HfPtGe [P-62m] was studied in LDA (remark: doubtful: it includes the strain energy of another functional's geometry), where its enthalpy of formation equals -0.92 eV per atom.

Within MACE-MPA-0 (machine-learned potential), Cs₂SiH₆ [No. 225] is found to have an enthalpy of formation of -0.26 eV per atom.

Within PET-MAD-S 1.6 (machine-learned potential), Sn₅Ge₄Si₃ [No. 156] is found to have an enthalpy of formation of 0.13 eV per atom.

InAl₂NAs₂ [No. 156] was studied in SCAN (remark: doubtful: it includes the strain energy of another functional's geometry), where its enthalpy of formation equals -0.43 eV per atom.

Al₂Ge (aluminum germanide) [No. 194] was studied in RPA@r2SCAN, where its enthalpy of formation equals 0.13 eV per atom.

SrLaAl₂Si₂ (strontium lanthanum aluminum silicide) [No. 164] was studied in TM, where its enthalpy of formation equals -0.55 eV per atom.

Within PBEsol, Zn3SiAl [P63mc] is found to have an enthalpy of formation of 0.12 eV per atom.

Cs₂NaAlBrF₅ [No. 107] was studied in r2SCAN+D3(BJ), where its enthalpy of formation equals -3.11 eV per atom.

Within LDA, BaInAu2Zn [I-4m2] is found to have an enthalpy of formation of -0.47 eV per atom.

NbV₂SiC₄ [No. 156] was studied in RPA@r2SCAN, where its enthalpy of formation equals 0.12 eV per atom.

Ba₂TiOS₃ [No. 71] was studied in optB88-vdW, where its enthalpy of formation equals -2.48 eV per atom.

Within PET-OMat-S (machine-learned potential), the Mg-Nb-Pd-Au compound Mg₂NbPd₂Au [No. 139] is found to have an enthalpy of formation of -0.51 eV per atom.